Computed values

Mo₂AgAsS₃ (Pm, no. 6), (101) facet by r2SCAN+rVV10 (remark: may be polar) -> surface energy σ 1.1 J/m2